First-principles data

Q: What does r²SCAN shifted to the HSE06 gap give for tetragonal Sr2ScO3Cl (#129)?
A: The direct-transition absorption onset at α = 1 × 10⁴ cm⁻¹ is 5.93 eV, the theoretical offset of the absorption onset above the band gap is 0.45 eV, the direct-transition absorption onset at α = 10 × 10⁴ cm⁻¹ is 6.43 eV, the α at 589 nm (direct transitions only) is 0.00 per μm and the ideal solar cell efficiency for a 0.5 μm thick absorber with direct absorption only is 0.0 %.

Task: estimate the r²SCAN+rVV10 shifted to the HSE06 gap result for monoclinic PaSnI6 (#12).
Answer: direct-transition absorption onset at α = 1 × 10⁴ cm⁻¹ 3.73 eV, theoretical offset of the absorption onset above the band gap 1.05 eV, direct-transition absorption onset at α = 10 × 10⁴ cm⁻¹ 4.33 eV, α at 589 nm (direct transitions only) 0.00 per μm and ideal solar cell efficiency for a 0.5 μm thick absorber with direct absorption only 0.9 %

Q: What does r²SCAN+rVV10 shifted to the HSE06 gap give for hexagonal Ca(SH)I (#186)?
A: The direct-transition absorption onset at α = 1 × 10⁴ cm⁻¹ is 5.29 eV, the theoretical offset of the absorption onset above the band gap is 0.53 eV, the direct-transition absorption onset at α = 10 × 10⁴ cm⁻¹ is 5.49 eV, the α at 589 nm (direct transitions only) is 0.00 per μm and the ideal solar cell efficiency for a 0.5 μm thick absorber with direct absorption only is 0.0 %.

Task: estimate the r²SCAN+U shifted to the HSE06 gap result for orthorhombic NH4MnF3 (#62).
Answer: direct-transition absorption onset at α = 1 × 10⁴ cm⁻¹ 6.73 eV, theoretical offset of the absorption onset above the band gap 1.36 eV, direct-transition absorption onset at α = 10 × 10⁴ cm⁻¹ 7.91 eV, α at 589 nm (direct transitions only) 0.00 per μm and ideal solar cell efficiency for a 0.5 μm thick absorber with direct absorption only 0.0 %